DFT results

| formula | symmetry | case | theory | heat of formation [eV/atom] |
|---|---|---|---|---|
| K$_{2}$MgO$_{4}$Zr | #12 | - | r2SCAN meta-GGA | -2.72 |
| F$_{7}$K$_{3}$Si | #127 | - | r²SCAN+rVV10 | -3.37 |
| Ni$_{4}$P$_{3}$Ti$_{2}$ | #38 | - | DFT (PBEsol) | -0.97 |
| F$_{6}$LiTl$_{2}$Y | #225 | - | r²SCAN+rVV10 | -3.16 |
| AsHO$_{2}$ | #7 | - | r2SCAN meta-GGA | -1.15 |
| Ca$_{2}$N$_{2}$NiRh | #47 | - | r2SCAN meta-GGA | -0.73 |
| Ca$_{4}$Ge$_{3}$N$_{8}$Ti | #81 | - | r2SCAN meta-GGA | -0.97 |
| GaIr$_{5}$Sc$_{2}$Si$_{2}$ | #127 | - | r2SCAN meta-GGA | -0.94 |
| AlNb$_{2}$ | #139 | - | r2SCAN meta-GGA | -0.21 |
| Ga$_{7}$In$_{2}$Lu$_{3}$O$_{18}$ | #8 | - | r2SCAN meta-GGA | -2.47 |
| LuMgPd$_{2}$ | #225 | - | DFT (PBEsol) | -0.81 |
| GaInO$_{3}$ | #148 | - | r2SCAN meta-GGA | -1.93 |
| In$_{3}$Mg$_{2}$N$_{2}$ | #139 | - | r²SCAN+rVV10 | -0.39 |
| double perovskite Ba$_{2}$DyO$_{6}$Ta | #87 | - | r2SCAN meta-GGA | -3.49 |
| Ru$_{2}$ScSi$_{2}$ | #57 | non-spin-polarized | r2SCAN meta-GGA | -0.85 |
| V3PtO | Pm-3m | - | r2SCAN meta-GGA | -1.18 |